Calculated properties

crystal	space group	theory	result
trigonal Li2CaO	P3m1, trigonal	r2SCAN	mass density 1.54 g/cm3; ΔE vs. competing phases 83 meV/atom; cohesion energy 3.55 eV atom⁻¹; D(EF) 0.25 per eV per atom
rhombohedral Ag6TeO12	R-3, rhombohedral	r2SCAN	mass density 6.87 g/cm3; ΔE vs. competing phases 194 meV/atom; cohesion energy 2.96 eV atom⁻¹
ThInSnSb	P21/m	r2SCAN	mass density 8.47 g/cm3; ΔE vs. competing phases 42 meV/atom; cohesion energy 4.09 eV atom⁻¹; D(EF) 0.15 per eV per atom
monoclinic InNb2O6	C2/m, monoclinic	r2SCAN	mass density 5.41 g/cm3; ΔE vs. competing phases 108 meV/atom; cohesion energy 6.08 eV atom⁻¹; D(EF) 0.34 per eV per atom
orthorhombic Sc4AlB6	Cmmm, orthorhombic	r2SCAN	mass density 3.54 g/cm3; ΔE vs. competing phases 29 meV/atom; cohesion energy 5.96 eV atom⁻¹; D(EF) 0.32 per eV per atom
monoclinic CaGd2ThAs4	P2/m, monoclinic	r2SCAN+rVV10	mass density 7.04 g/cm3; ΔE vs. competing phases 20 meV/atom; cohesion energy 5.33 eV atom⁻¹; D(EF) 0.06 per eV per atom
orthorhombic Cd3Ga2As2Se2S	Imm2, orthorhombic	r2SCAN	mass density 5.32 g/cm3; ΔE vs. competing phases 26 meV/atom; cohesion energy 2.89 eV atom⁻¹
tetragonal ScAu3	I4/mmm, tetragonal	r2SCAN	mass density 14.70 g/cm3; ΔE vs. competing phases 50 meV/atom; cohesion energy 4.22 eV atom⁻¹; D(EF) 0.40 per eV per atom
triclinic Cu4B4TeSe7	P1, triclinic	r2SCAN	mass density 5.79 g/cm3; ΔE vs. competing phases 76 meV/atom; cohesion energy 3.91 eV atom⁻¹
Hf2WC3	R-3m	r2SCAN	mass density 13.72 g/cm3; ΔE vs. competing phases 113 meV/atom; cohesion energy 7.93 eV atom⁻¹; D(EF) 0.12 per eV per atom
V2Mn3Fe4Si3	P-3m1	r2SCAN	mass density 7.35 g/cm3; ΔE vs. competing phases 28 meV/atom; cohesion energy 4.64 eV atom⁻¹; D(EF) 0.22 per eV per atom
hexagonal Al5GeO2N5	P6_3mc, hexagonal	r2SCAN	mass density 3.91 g/cm3; cohesion energy 5.64 eV atom⁻¹